Zr4MnBi (Pnma, no. 62) was studied in DFT-r2SCAN, where its largest local spin moment inside an integration sphere equals 2.94 μ_B and its min E(other magnetic orders) − min E(altermagnetic orders) equals -95 meV per magnetic atom.
Within DFT-r2SCAN, Rh2SiBi (Pmc21, no. 26) is found to have a reflectance at 450 nm of 49 %, a reflectance at 550 nm of 52 %, a reflectance at 633 nm of 53 % and a reflectance at 650 nm of 53 %.
Co3GeSb5 (P2/m) was studied in DFT-r2SCAN, where its mean Bader effective charge Q_B of Co equals -0.15 e, its mean Bader effective charge Q_B of Ge equals 0.04 e and its mean Bader effective charge Q_B of Sb equals 0.08 e.
Ca2HfZrAs4 (P2/m) was studied in DFT-r2SCAN, where its interband contribution to ε_2 at 3 eV equals 6.3 and its interband contribution to ε_2 at 5 eV equals 11.